Calculated properties

Calculations on TaWMo4CuIr (Pmm2) (under biaxial strain of +3% in the (010) plane, other dimensions fixed) with DFT (PBEsol) yield an energy difference ΔE with respect to the unstrained lattice of 50.79 meV atom⁻¹ and a mean in-plane stress σ_∥ (positive = tensile) of 16.64 GPa.
With GFN1-xTB (tight binding), we obtain for simple hexagonal Si (P6/mmm) (relaxed from Cmcm) a density of states N(E) averaged over approximately E_F ± 0.4 eV of 0.550 states/eV per atom and a structural energy difference relative to the P6/mmm form of 4.65 meV atom⁻¹.
With evGW0@r²SCAN, we obtain for Na2MgSnCl6 (R3) a calculated bandgap energy of 5.92 eV.
With r²SCAN+SOC, we obtain for BaHfP2 (R-3m) a heat of formation of -1.32 eV atom⁻¹.
With DFT (PBEsol), we obtain for Ba2AlNbO6 (Fm-3m) a heat of formation of -3.11 eV atom⁻¹.
Calculations on K3SF (Pm-3m) with evGW@r²SCAN yield a calculated minimum direct energy gap of 5.446 eV and a median optical transition energy E_med of 9.295 eV.
Calculations on YLu2Sc3Pd6 (Immm) (under uniaxial strain of +0.5% in the [001] direction) with hybrid DFT (HSE06) yield a calculated bandgap energy of 0.00 eV.
With OFR2, we obtain for CrTi2ZrN4 (R3m) a density of states N(E) averaged over approximately E_F ± 0.2 eV of 0.322 states/eV per atom, an electron spin polarization in an energy window around E_F of -19.25 % and a maximum site-projected spin moment of 2.312 Bohr magnetons.
Calculations on Cr2TiNbN4 (Cm) with DFT (PBEsol) (remark: doubtful: the cell's symmetry or starting geometry may have kept it from a lower structure) yield a maximum site-projected spin moment of 2.058 Bohr magnetons.
Calculations on Cr2NbWN4 (P3m1) (+1.6% biaxial strain parallel to (0001)) with WC yield a density of states N(E) averaged over approximately E_F ± 0.2 eV of 0.432 states/eV per atom.
Calculations on MnPdGa2 (P4/mmm) with WC (remark: not the ground state) yield a net spin moment of 0.52 Bohr magnetons per atom.
Calculations on Ta2NbGa2 (P4/mbm) with DFT (r2SCAN) yield a lattice parameter a of 6.875 Å, a cell parameter along the c axis of 3.499 Å, a ρ_calc of 11.93 g/cc and an average distance from each atom to its closest neighbor of 2.564 Å.
Calculations on Na4Y2ScInS8 (C2/m) (fixed Na4Y2ScInSe8 cell) with hybrid DFT (HSE06) yield a calculated minimum direct energy gap of 2.021 eV.
Calculations on Pt2CuAgGa4 (Pm) with DFT (r2SCAN) yield a mean atomic volume of 16.0 Å³/atom.
With HSE06+D3(BJ), we obtain for Ta3SBr7 (Cm) (+1.5% uniaxial strain along [010]) a strong-absorption edge at α = 10 × 10⁴ cm⁻¹ of 1.736 eV, an optical reflectivity at a wavelength of 589 nm of 14.40 %, a RI at 589 nm of 2.205, a k at 589 nm of 0.179, a RI at 193 nm of 2.396 and a k at 193 nm of 0.858.
Calculations on In2Al2PAs3 (Cmm2) with hybrid DFT (HSE06) yield a calculated bandgap energy of 1.69 eV.